Computed values

wurtzite GaN (P63mc), Cu on Ga's site, charge -1, spin 1/2, about Cs symmetry, nucleus: Ga with 4 N at 1.92 to 1.96 Å, 3.17 Å from the atom with the most spin, mean of 3 alike
functional: PBEsol on HSE06 geometries
remark: not a gapped ground state in this method; the isotropic part lacks core polarization
isotropic hyperfine parameter a(⁶⁹Ga): 13.0 MHz
b(⁶⁹Ga) (axial hf term, A∥ = a + 2b): 3.14 MHz